First-principles data

Formula; Space group; Case; Method; Remark; Result
zinc-blende GaAs; F-43m; N on As's site next to a vacancy of As, charge -1; DFT-r2SCAN; -; "net atomic charge from Bader analysis for one Ga atom 0.9 Å from the center of the defect 0.63 e; net atomic charge from Bader analysis for one Ga atom 2.5 Å from the center of the defect 0.46 e; net atomic charge from Bader analysis for one Ga atom 2.8 Å from the center of the defect 0.86 e; net atomic charge from Bader analysis for one Ga atom 3.0 Å from the center of the defect 0.86 e; net atomic charge from Bader analysis for one Ga atom 3.1 Å from the center of the defect 0.47 e; net atomic charge from Bader analysis for one As atom 3.1 Å from the center of the defect -0.66 e"
the reaction RhCl(CO)2* + B* → Rh(CO)2* + BCl* on Rh(211); -; -; rev-vdW-DF2; "this method missed its lab check; a lower path, on which other bonds change too, may exist; the barrier may be too low, as DFT didn't follow the whole path"; activation barrier with respect to the separately adsorbed reactants 1.23 eV
the reaction SiCH2CHCH2* → CH2CHCH2* + Si* on Si-terminated IrSi(011) (axes b < a < c); -; -; optB88-vdW//rev-vdW-DF2; "the same calculation in rev-vdW-DF2 missed its lab check; only an estimate, as no saddle converged"; barrier height from the adsorbed reactant to the transition state 0.40 eV
reaction Ti(NH)I4* + H* → Ti(NH)I3* + HI* on the N/Ti-terminated TiN(100) surface; -; -; r²SCAN+rVV10//rev-vdW-DF2; "the same calculation in rev-vdW-DF2 missed its lab check; the barrier may be too low, as DFT didn't follow the whole path"; activation barrier with respect to the separately adsorbed reactants 1.47 eV
bare W(110); -; "methoxo(methyl)bis(methylcyclopentadienyl)hafnium adsorbed on a full inhibitor layer of 3-hexyne (bound by hexyne → C6H9* + ½ H2; 3.4 per nm²), 1.48 nm² cell"; optB88-vdW//r²SCAN+rVV10; not checked against measurements; adsorption energy of the intact molecule, negative when bound -0.92 eV
amorphous InGaZnO4 (cooled at 270 K/ps); -; "Zn atom (bonded to 5 O; 2.65 Å from the defect) at interstitial H (charge +1; as a hydroxyl; nearest metals Ga at 2.6 Å, Zn at 2.7 Å, In at 2.7 Å, In at 3.0 Å and In at 3.0 Å)"; DFT-r2SCAN; "not checked against measurements; a learned potential made the glass; includes a lasting rearrangement of the glass; without the cell's charged background, about 0.2 eV higher per unit of positive charge; with the core hole its sign may differ"; "initial-state chemical shift of the Zn 1s binding energy from its mean in the defect-free film 0.53 eV; initial-state Zn 1s core-level binding energy shift relative to the same atom in the defect-free structure 0.12 eV"
3C-silicon carbide; F-43m; Hf substitutional on C (Hf_{C}), charge +2, Hf relaxed off the site, like an interstitial beside a vacancy, no free-carrier scattering, 1e20 defects/cm³; r²SCAN + T-matrix and Boltzmann transport; "this method missed its lab check on dopants that give free carriers; the defect's scattering is probably a little low; may not be converged in the phonon mesh"; κ_L (300 K, defect IFC perturbation only) 199 W/(m·K)
single gallium adatom on suspended monolayer MoS2 (1H polytype) without defects; -; at the transition state for passing through; r²SCAN+rVV10; -; "out-of-plane distance from the center plane of the sheet 0.84 Å; Bader charge of Ga 0.84 e; Hirshfeld spin population of Ga, N↑ − N↓ 0.07 μB; net spin magnetization 1 μB; nearest-neighbour Ga–S distance 2.13 Å; nearest-neighbour Ga–Mo distance 2.40 Å"